First-principles data

Compound & Symmetry & Case & Method & Calculated band gap [eV] \\
\hline
Sn3SiGe2N8 & Cm & - & DD-PBE0 & 1.98 \\
Au$_4$Sn$_2$Bi$_3$ (1 0 0) & #12 & 11.8 Å thick film & DFT-PBEsol & 0.00 \\